Computed values

According to r2SCAN, an H atom (neighbours Ga at 1.65 Å (which has 3 O), In at 2.05 Å (5 O); nearest O at 2.69 and 2.79 Å) at an O vacancy holding two H (charge +2; as one H on metal and a hydroxyl; the missing O was bonded to 1 In, 1 Ga and 2 Zn; nearest metals Ga at 1.8 Å, In at 2.1 Å, Zn at 2.4 Å, Zn at 2.5 Å and In at 3.5 Å) in a-InGaZnO4 cooled at a rate of 270 × 10¹² K/s (remark: such values missed their lab check, which had only other elements; a learned potential made the glass) has a quadrupole coupling C_Q of ²H of 0.074 MHz and a field-gradient asymmetry η of 0.11.